Formula & System & Method & Result \\
\hline
gaseous Ga(C10H18NO2)2Cl (C10H18NO2 has SMILES CCOCCCN=C(C)C=C(C)[O-]) & from the crystal with space group P21/c, 4 formula units per primitive cell & rev-vdW-DF2 & dipole moment 2.11 D; mean Ga-Cl bond length 2.251 Å; mean Ga-O bond length 1.918 Å; mean Ga-N bond length 2.043 Å \\
isolated neutral Cu–Tc atom pair & lowest state identified, negative values mean the technetium end is negative & scalar-relativistic r²SCAN & dipole moment (0.7 Å apart) 3.40 D; dipole moment (0.8 Å apart) 3.75 D; dipole moment (0.9 Å apart) 3.86 D; dipole moment (1 Å apart) 3.73 D; dipole moment (1.1 Å apart) 3.53 D; dipole moment (1.2 Å apart) 3.30 D \\
an isolated pair of neutral Se and La atoms & lowest electronic state found, positive if the La end is positive & scalar-relativistic r²SCAN & dipole moment (0.7 Å apart) 0.43 D; dipole moment (0.8 Å apart) 1.31 D; dipole moment (0.9 Å apart) 2.29 D; dipole moment (1 Å apart) 2.93 D; dipole moment (1.1 Å apart) 1.45 D; dipole moment (1.2 Å apart) 1.13 D \\
gaseous Cu(tfac) & tfac: trifluoroacetylacetonato & PBE0-D3(BJ) & dipole moment 3.09 D; HOMO energy -6.44 eV; computed HOMO-LUMO gap 4.51 eV; zero-point energy 235.8 kJ/mol; standard entropy at 298 K 440 J/(mol K); harmonic wavenumber of the strongest infrared band 1320 cm-1 \\
gaseous Pd(hfac)2 & name: bis(hexafluoroacetylacetonato)palladium & ωB97M-V without VV10//ωB97X-D3(BJ) & dipole moment 0.00 D \\
gaseous Ti(HCOO)CpCl2 & - & ωB97X-D3(BJ) & dipole moment 2.76 D \\
gaseous Sr(C9H10BN6)2 (C9H10BN6 has SMILES c1cnn([BH-](n2cccn2)n2cccn2)c1) & from the crystal with space group P21/c, 4 formula units per primitive cell & rev-vdW-DF2 & dipole moment 0.01 D; mean Sr-N bond length 2.615 Å \\
gaseous W(CO)5 & - & PBE0-D3(BJ) & dipole moment 2.82 D; HOMO energy -6.98 eV; computed HOMO-LUMO gap 3.47 eV; zero-point energy 109.6 kJ/mol; standard entropy at 298 K 443 J/(mol K); harmonic wavenumber of the strongest infrared band 2072 cm-1 \\
gaseous BMe & - & PBE0-D3(BJ) & dipole moment 2.92 D; HOMO energy -6.15 eV; computed HOMO-LUMO gap 4.74 eV; zero-point energy 91.4 kJ/mol; standard entropy at 298 K 223 J/(mol K); harmonic wavenumber of the strongest infrared band 1289 cm-1 \\
gaseous YCl3(PH3) & name: trichloro(phosphine)yttrium & ωB97M-V without VV10//ωB97X-D3(BJ) & dipole moment 3.88 D \\
gaseous HfCl3(OAc) & - & PBE0-D3(BJ) & dipole moment 4.63 D; HOMO energy -9.05 eV; computed HOMO-LUMO gap 7.08 eV; zero-point energy 144.1 kJ/mol; standard entropy at 298 K 456 J/(mol K); harmonic wavenumber of the strongest infrared band 1519 cm-1 \\
gaseous HfCl(OH)3 & name: chlorotrihydroxohafnium & ωB97M-V without VV10//ωB97X-D3(BJ) & dipole moment 3.54 D \\